Simulation summary

Task: estimate the revPBE+D3(BJ) result for the (010) ordered Ba0.5Sr0.5 surface [Cmmm] (d_slab = 16.8 Å) (remark: doubtful: it includes the strain energy of another functional's geometry).
Answer: surface formation energy 0.46 J/m²

Task: estimate the PET-OMat-S (machine-learned potential) result for the (100) surface of RuAuGe2 [Pmn21] (5.5 Å film).
Answer: surface formation energy 1.06 J/m²